DFT results

According to r2SCAN+rVV10, one H₂O molecule on freestanding N-doped porous graphene (pore of one missing six-atom ring, 6 substitutional N atoms at the rim) (at the maximum of the minimum-energy path through the sheet) has a mean outward in-plane relaxation of the nearest atoms around the opening, away from the guest of 0.01 angstrom, a maximal single-atom displacement in the host sheet of 0.02 angstrom, an energy penalty for distortion of the host sheet of 0.01 eV and a total spin magnetic moment of 0.00 Bohr magnetons.

According to r2SCAN+rVV10, one CO₂ molecule on unsupported monolayer h-BN containing a four-vacancy cluster (one N site and its three first neighbors) with substitutional O at its 6 edge sites (in its well within the opening) has a mean outward in-plane relaxation of the nearest atoms around the opening, away from the guest of 0.02 angstrom, a maximal single-atom displacement in the host sheet of 0.06 angstrom and a total spin magnetic moment of 0.00 Bohr magnetons.

At the r2SCAN+rVV10 level, one NO molecule on free-standing pristine hexagonal bilayer SiO2 (at the transition state for passing through) shows a mean outward in-plane relaxation of the nearest atoms around the opening, away from the guest of 0.03 angstrom, a maximal single-atom displacement in the host sheet of 0.08 angstrom, an energy penalty for distortion of the host sheet of 0.05 eV and a total spin magnetic moment of 1 Bohr magnetons.